| compound | space group | system | theory | remark | result |
|---|---|---|---|---|---|
| amorphous In-Ga oxide (In:Ga = 2:1) | - | In atom (neighbours O at 2.05, 2.06 and 2.11 Å; nearest metal In at 3.09 Å; 2.18 Å from the defect) at an O vacancy (charge +1; the missing O was bonded to 4 In; nearest metals In at 2.1 Å, In at 2.2 Å, In at 2.3 Å, In at 2.7 Å and Ga at 3.6 Å) | HSE06 on r2SCAN geometries | not checked against measurements; a learned potential made the glass; this method's Ga and In couplings were 30 to 70% too small in two measured radicals; the isotropic part lacks core polarization; this form is never the stable one in HSE06 | A_iso(¹¹⁵In) 1178 MHz; ¹¹⁵In hyperfine coupling tensor principal component (smallest in magnitude) 1117 MHz; intermediate-magnitude principal value of the ¹¹⁵In hyperfine tensor 1123 MHz; largest-magnitude eigenvalue of the In-115 hyperfine matrix 1295 MHz |
| WC | P-6m2, No. 187 | freestanding 4.97 nm (0001) film, 35 atomic layers, both faces W-terminated, 300 K, current along [11-20], by projection on atomic spheres | r²SCAN | - | proportion of conductance from surface states in the ballistic limit (weight within 5 Å of the surface exceeding 75%) 22 % |
| P42/nmc-phase HfO2 whose cation sites are 12.5% Bi and whose O sites are 3.12% vacant, the vacancies compensating the dopant | - | stress-free, one quasi-random Hf28Bi4O62 cell | r²SCAN | not checked against measurements; the tetragonal cell is distorted, and is tetragonal only on average | pseudocubic short-axis length 5.123 Å; intermediate pseudocubic lattice parameter 5.126 Å; longest pseudocubic lattice parameter 5.220 Å |
| reaction 1/2 Co2(CO)8(g) → Co(s) + 4 CO(g) | - | - | ωB97M(2) with measured sublimation enthalpies | the same calculation in ωB97M-V missed its lab check | enthalpy of reaction at 298 K 4.22 eV |